DFT results

| compound | space group | case | method | workfunction [eV] |
|---|---|---|---|---|
| tetragonal calcium tetraboride | P4/mbm | (001) facet | DFT-r2SCAN | 2.9 |
| hexagonal HfPdAs | P-62m | (30-32) facet | DFT-r2SCAN | 4.1 |